Calculated properties

Calculations on ScPb3S4 [Pm-3m] with DFT-PBEsol (remark: doubtful: the cell and its end members may not have kept one structure) yield a ScS–PbS mixing energy (Fm-3m endmembers as reference) of 185.2 meV/atom.